Simulation summary

[spin-polarised G0W0 from r2SCAN] KZnCrO₃ (space group #160), start: r²SCAN: E(lowest empty d) − E_CBM (G0W0, r2SCAN starting point) = 0.35 eV
[spin-polarised G0W0 from r2SCAN] infinite-layer SrFeO₂ (space group #123), start: r²SCAN: E(lowest empty d) − E_CBM (G0W0, r2SCAN starting point) = 1.66 eV
[spin-polarised G0W0 from r2SCAN] double perovskite Ba₂MnMoO₆, start: r²SCAN: E(lowest empty d) − E_CBM (G0W0, r2SCAN starting point) = 0.00 eV
[spin-polarised G0W0 from r2SCAN] FeCr₂O₄ (space group #141), start: r²SCAN: E(lowest empty d) − E_CBM (G0W0, r2SCAN starting point) = 0.00 eV